DFT results

* initially clean Pt(111) after adsorption of 1.2 Cl atoms per nm², removal of one surface atom as Pt(g), 0.80 nm^2 surface supercell: r²SCAN+rVV10 (remark: not checked against measurements; an upper bound; r2SCAN+rVV10's magnetism here may be an artefact) removal energy (at the easiest site found, with any ligands taken from the surface) 6.89 eV
* Be12 Ta1 [I4/mmm], DFT-r2SCAN optimised crystal structure: r²SCAN + Boltzmann transport with a constant mean free path (remark: this method missed its lab check) ordinary weak-field Hall coefficient at 295 K (negative if electron-like) (field along a) 2.04 ×10⁻¹⁰ m³/C, ordinary weak-field Hall coefficient at 295 K (negative if electron-like) (field along c) 1.98 ×10⁻¹⁰ m³/C, ordinary weak-field Hall coefficient at 295 K (negative if electron-like) (averaged over directions) 2.02 ×10⁻¹⁰ m³/C
* an extra F atom in amorphous Ti42Si8N50, mean over cells, without zero-point energy: RPBE on rescaled r²SCAN geometries (remark: not checked against measurements; a most stable site has a host atom moved to another place, and a lower one may have been missed; a learned potential made the glass) solution energy at the most stable site (per atom, from F2 gas) -3.99 eV
* Mo(CO)6 on an initially clean (100) surface of TiN, molecular adsorption, coverage 0.86 nm⁻²: r²SCAN+rVV10 deformation energy of the surface 0.93 eV, deformation energy of the adsorbate 1.93 eV, interaction energy of the deformed adsorbate and surface -4.51 eV, nonlocal dispersion term of the adsorption energy -0.74 eV
* the reaction SiClI2* → SiClI* + I* on Si-terminated TiSi(210) (axes b < c < a): RPBE//rev-vdW-DF2 (remark: not checked against measurements) reaction energy (each species adsorbed separately) 0.04 eV
* In2 Ir1 Sr1 [Cmcm], structure optimized with r2SCAN, axes chosen so that b > c > a: LAK ballistic conductance per area (across the (111) plane) 0.483 ×10¹⁵ S/m²
* gas-phase dissociation Hhfac → CF3C(OH)CC(O)CF3 + H, parent molecule: hexafluoroacetylacetone (enol): B2GP-PLYP-D3(BJ)//ωB97X-D3(BJ) (remark: not checked against measurements) bond dissociation energy at 0 K 5.06 eV
* breaking of the Ga-N bond in a cluster model of GaN, Ga(OH)2(H2O)-NHGa(OH)2(H2O), on reaction with H3PO4 in the aqueous phase, 3 additional explicit H₂O, etchant at 1 mol L⁻¹, path starting with binding of the new group at the metal center: ωB97M-V/SMD//B3LYP-D4 (remark: this method missed its lab check; the metal has fewer neighbors than in many solids, so may react far more easily than its film; the metal may hold too few waters; ωB97M-V's barriers on metals are below measured ones; forms with a further bridge, which can be much lower, were left out) Gibbs energy barrier at 25 °C (largest rise from the reactants or any minimum reached first) 69.5 kJ/mol, log10 of the Eyring rate per bond in s⁻¹ (25 °C, 1 mol/L of etchant) 0.6